DFT results

ThTe2 (P-62m) by GGA-PBEsol => bulk modulus B_0 72 GPa